DFT results

Formula  Symmetry  Theory  Result
NbPt8Ga2  C2/m  r2SCAN meta-GGA  Ga 4p electron count per atom (filled states) 2.3; occupied Ga 4p band center relative to the Fermi level -4.66 eV
ordered YSb$_{0.8}$As$_{0.2}$  I4/mmm  r2SCAN+rVV10  Y 4d electron count per atom (filled states) 2.0; Sb 5s electron count per atom (filled states) 1.5; occupied Sb 5s band center relative to the Fermi level -9.10 eV; Sb 5p electron count per atom (filled states) 3.9; occupied Sb 5p band center relative to the Fermi level -2.24 eV; As 4s electron count per atom (filled states) 1.6
As$_{2}$CaMnNi  I-4m2  r2SCAN meta-GGA  Mn 3d electron count per atom (filled states) 5.7; occupied Mn 3d band center relative to the Fermi level -3.05 eV; Ni 3d electron count per atom (filled states) 8.9; occupied Ni 3d band center relative to the Fermi level -1.75 eV; As 4s electron count per atom (filled states) 1.7; occupied As 4s band center relative to the Fermi level -11.63 eV
Np$_{2}$PaS$_{6}$  Immm  r2SCAN meta-GGA  Pa 6d electron count per atom (filled states) 2.6; Pa 5f electron count per atom (filled states) 1.7; occupied Pa 5f band center relative to the Fermi level -2.28 eV; Np 6d electron count per atom (filled states) 2.0; Np 5f electron count per atom (filled states) 4.1; occupied Np 5f band center relative to the Fermi level -0.91 eV
F$_{8}$HgLi$_{2}$Pb  C2/m  r2SCAN meta-GGA  F 2p electron count per atom (filled states) 5.6; VBM-referenced center of mass of the occupied F 2p partial DOS -2.53 eV
C$_{4}$H$_{4}$B$_{2}$N$_{20}$  P-1  r2SCAN+rVV10  N 2p electron count per atom (filled states) 3.2; VBM-referenced center of mass of the occupied N 2p partial DOS -4.57 eV
BaF$_{8}$PbZn$_{2}$  I-4  r2SCAN meta-GGA  Zn 3d electron count per atom (filled states) 9.9; VBM-referenced center of mass of the occupied Zn 3d partial DOS -3.27 eV; F 2p electron count per atom (filled states) 5.8; VBM-referenced center of mass of the occupied F 2p partial DOS -2.47 eV
CuInS$_{5}$Sb$_{2}$  Cmc2$_{1}$  r2SCAN meta-GGA  Cu 3d electron count per atom (filled states) 9.7; VBM-referenced center of mass of the occupied Cu 3d partial DOS -1.80 eV; In 5s electron count per atom (filled states) 1.0; VBM-referenced center of mass of the occupied In 5s partial DOS -6.68 eV; In 5p electron count per atom (filled states) 1.6; Sb 5s electron count per atom (filled states) 1.9
CoLuSi  Pnma  r2SCAN meta-GGA  Si 3p electron count per atom (filled states) 3.1; occupied Si 3p band center relative to the Fermi level -3.17 eV
BCaPd$_{3}$Pt  P6/mmm  r2SCAN meta-GGA  Pd 4d electron count per atom (filled states) 9.2; occupied Pd 4d band center relative to the Fermi level -3.43 eV; Pt 5d electron count per atom (filled states) 9.3; occupied Pt 5d band center relative to the Fermi level -2.16 eV; B 2p electron count per atom (filled states) 2.4; occupied B 2p band center relative to the Fermi level -4.64 eV
InN$_{2}$SnY$_{4}$  P-6m2  r2SCAN meta-GGA  Y 4d electron count per atom (filled states) 1.8; occupied Y 4d band center relative to the Fermi level -2.41 eV; In 5s electron count per atom (filled states) 1.2; occupied In 5s band center relative to the Fermi level -4.94 eV; In 5p electron count per atom (filled states) 2.2; occupied In 5p band center relative to the Fermi level -1.60 eV
CrMnO$_{6}$Tl  C2  r2SCAN+U  Cr 3d electron count per atom (filled states) 3.9; VBM-referenced center of mass of the occupied Cr 3d partial DOS -3.86 eV; O 2p electron count per atom (filled states) 4.8; VBM-referenced center of mass of the occupied O 2p partial DOS -3.19 eV
Bi2Sn4Se7  C2/m  r2SCAN+rVV10  Bi 6s electron count per atom (filled states) 1.9; occupied Bi 6s band center relative to the Fermi level -11.16 eV; Bi 6p electron count per atom (filled states) 2.3; Sn 5s electron count per atom (filled states) 1.9; occupied Sn 5s band center relative to the Fermi level -6.11 eV; Sn 5p electron count per atom (filled states) 1.8
Cr$_{2}$MoNi$_{9}$  P4/mmm  r2SCAN meta-GGA  Mo 4d electron count per atom (filled states) 5.4; occupied Mo 4d band center relative to the Fermi level -3.78 eV; Cr 3d electron count per atom (filled states) 5.1; occupied Cr 3d band center relative to the Fermi level -2.27 eV; Ni 3d electron count per atom (filled states) 8.8; occupied Ni 3d band center relative to the Fermi level -2.27 eV
Ca$_{5}$GaGe$_{2}$  I4/mcm  r2SCAN meta-GGA  Ga 4s electron count per atom (filled states) 1.7; occupied Ga 4s band center relative to the Fermi level -5.63 eV; Ga 4p electron count per atom (filled states) 3.4; occupied Ga 4p band center relative to the Fermi level -0.88 eV; Ge 4s electron count per atom (filled states) 1.6; occupied Ge 4s band center relative to the Fermi level -7.93 eV
CrN$_{4}$Y$_{2}$  P2$_{1}$/m  r2SCAN meta-GGA  Y 4d electron count per atom (filled states) 1.3; VBM-referenced center of mass of the occupied Y 4d partial DOS -2.63 eV; Cr 3d electron count per atom (filled states) 4.2; VBM-referenced center of mass of the occupied Cr 3d partial DOS -3.72 eV; N 2p electron count per atom (filled states) 4.0; VBM-referenced center of mass of the occupied N 2p partial DOS -2.49 eV
Rb2AgF3  C2/c  r2SCAN meta-GGA  Rb 4p electron count per atom (filled states) 6.0; VBM-referenced center of mass of the occupied Rb 4p partial DOS -9.04 eV; Ag 4d electron count per atom (filled states) 9.8; VBM-referenced center of mass of the occupied Ag 4d partial DOS -1.71 eV; F 2p electron count per atom (filled states) 5.8; VBM-referenced center of mass of the occupied F 2p partial DOS -2.60 eV
I$_{8}$K$_{3}$Rb$_{3}$Sr  R-3m  r2SCAN+rVV10  Rb 4p electron count per atom (filled states) 6.0; VBM-referenced center of mass of the occupied Rb 4p partial DOS -9.41 eV; K 3p electron count per atom (filled states) 6.0; VBM-referenced center of mass of the occupied K 3p partial DOS -12.24 eV; I 5p electron count per atom (filled states) 5.7; VBM-referenced center of mass of the occupied I 5p partial DOS -0.57 eV
ThPtAl4Ge2  R-3m  r2SCAN meta-GGA  Al 3p electron count per atom (filled states) 2.0; occupied Al 3p band center relative to the Fermi level -4.31 eV; Ge 4s electron count per atom (filled states) 1.2; occupied Ge 4s band center relative to the Fermi level -9.27 eV; Ge 4p electron count per atom (filled states) 3.1; occupied Ge 4p band center relative to the Fermi level -3.34 eV
AuIn$_{3}$Y$_{3}$  C2/m  r2SCAN meta-GGA  In 5p electron count per atom (filled states) 2.5; occupied In 5p band center relative to the Fermi level -2.10 eV
Ga$_{2}$Ir$_{3}$Ti$_{2}$  R-3m  r2SCAN meta-GGA  Ga 4p electron count per atom (filled states) 2.3; occupied Ga 4p band center relative to the Fermi level -3.94 eV
CdClMnO$_{2}$  P2$_{1}$/m  r2SCAN+U  Cd 4d electron count per atom (filled states) 9.9; VBM-referenced center of mass of the occupied Cd 4d partial DOS -6.84 eV; Mn 3d electron count per atom (filled states) 4.9; VBM-referenced center of mass of the occupied Mn 3d partial DOS -3.23 eV; O 2p electron count per atom (filled states) 5.2; VBM-referenced center of mass of the occupied O 2p partial DOS -2.64 eV
Mg$_{2}$Pd$_{3}$Sc$_{3}$  P6$_{3}$/mcm  r2SCAN meta-GGA  Sc 3d electron count per atom (filled states) 1.8; occupied Sc 3d band center relative to the Fermi level -1.74 eV; Pd 4d electron count per atom (filled states) 9.4; occupied Pd 4d band center relative to the Fermi level -3.57 eV
copper tungstate  P2$_{1}$/c  r2SCAN+U  Cu 3d electron count per atom (filled states) 9.1; VBM-referenced center of mass of the occupied Cu 3d partial DOS -3.27 eV; W 5d electron count per atom (filled states) 3.0; VBM-referenced center of mass of the occupied W 5d partial DOS -4.54 eV; O 2p electron count per atom (filled states) 4.9; VBM-referenced center of mass of the occupied O 2p partial DOS -2.95 eV